C14H18MgO6 in P21/c by r²SCAN+rVV10 => average atomic basin volume of magnesium from Bader analysis 4.6 Å^3, average atomic basin volume of hydrogen from Bader analysis 6.3 Å^3, average atomic basin volume of carbon from Bader analysis 8.7 Å^3, average atomic basin volume of oxygen from Bader analysis 15.9 Å^3
Ba3Pd2Ag in R-3c by r²SCAN => average atomic basin volume of barium from Bader analysis 31.8 Å^3, average atomic basin volume of palladium from Bader analysis 34.1 Å^3, average atomic basin volume of silver from Bader analysis 33.5 Å^3
Nb2Pt9Zn in P4/mmm by r²SCAN => average atomic basin volume of niobium from Bader analysis 11.5 Å^3, average atomic basin volume of platinum from Bader analysis 16.8 Å^3, average atomic basin volume of zinc from Bader analysis 10.4 Å^3
La7Pt2Ge2 (lanthanum platinum germanide) in #44 by r²SCAN => average atomic basin volume of lanthanum from Bader analysis 26.7 Å^3, average atomic basin volume of platinum from Bader analysis 35.2 Å^3, average atomic basin volume of germanium from Bader analysis 34.6 Å^3
KTlHg2Cl8 (potassium thallium mercury chloride) in #2 by r²SCAN+rVV10 => average atomic basin volume of potassium from Bader analysis 21.6 Å^3, average atomic basin volume of thallium from Bader analysis 18.3 Å^3, average atomic basin volume of mercury from Bader analysis 23.2 Å^3, average atomic basin volume of chlorine from Bader analysis 31.4 Å^3
intermetallic Pd2Cu4Au3 in #12 by r²SCAN => average atomic basin volume of palladium from Bader analysis 15.6 Å^3, average atomic basin volume of copper from Bader analysis 11.1 Å^3, average atomic basin volume of gold from Bader analysis 17.8 Å^3
ordered Cs0.5K0.375Na0.125Br in #166 by r²SCAN+rVV10 => average atomic basin volume of cesium from Bader analysis 40.0 Å^3, average atomic basin volume of potassium from Bader analysis 22.1 Å^3, average atomic basin volume of sodium from Bader analysis 11.2 Å^3, average atomic basin volume of bromine from Bader analysis 47.8 Å^3
intermetallic Cr2Pt9Ga in #123 by r²SCAN => average atomic basin volume of chromium from Bader analysis 9.4 Å^3, average atomic basin volume of platinum from Bader analysis 16.6 Å^3, average atomic basin volume of gallium from Bader analysis 10.3 Å^3
intermetallic Ca2Ir3PtSn4 in #115 by r²SCAN => average atomic basin volume of calcium from Bader analysis 14.3 Å^3, average atomic basin volume of iridium from Bader analysis 27.2 Å^3, average atomic basin volume of platinum from Bader analysis 24.5 Å^3, average atomic basin volume of tin from Bader analysis 20.0 Å^3
Ti7O13 in P-1 by r²SCAN+U => average atomic basin volume of titanium from Bader analysis 7.2 Å^3, average atomic basin volume of oxygen from Bader analysis 12.5 Å^3
intermetallic La6AgIn5 in #65 by r²SCAN => average atomic basin volume of lanthanum from Bader analysis 26.3 Å^3, average atomic basin volume of silver from Bader analysis 30.7 Å^3, average atomic basin volume of indium from Bader analysis 36.0 Å^3
HfTi2Si2 (hafnium titanium silicide) in #127 by r²SCAN => average atomic basin volume of hafnium from Bader analysis 17.2 Å^3, average atomic basin volume of titanium from Bader analysis 11.2 Å^3, average atomic basin volume of silicon from Bader analysis 20.3 Å^3
intermetallic ZrAu6Zn in #12 by r²SCAN => average atomic basin volume of zirconium from Bader analysis 12.8 Å^3, average atomic basin volume of gold from Bader analysis 19.2 Å^3, average atomic basin volume of zinc from Bader analysis 11.9 Å^3
Gd6Zn23 in Fm-3m by r²SCAN => average atomic basin volume of gadolinium from Bader analysis 20.3 Å^3, average atomic basin volume of zinc from Bader analysis 16.5 Å^3
MnGa2S4 (manganese gallium sulfide) in #111 by r²SCAN => average atomic basin volume of manganese from Bader analysis 14.1 Å^3, average atomic basin volume of gallium from Bader analysis 12.5 Å^3, average atomic basin volume of sulfur from Bader analysis 28.1 Å^3
Cu2P8Se3I2 in #57 by r²SCAN+rVV10 => average atomic basin volume of copper from Bader analysis 15.0 Å^3, average atomic basin volume of phosphorus from Bader analysis 21.3 Å^3, average atomic basin volume of selenium from Bader analysis 32.1 Å^3, average atomic basin volume of iodine from Bader analysis 43.6 Å^3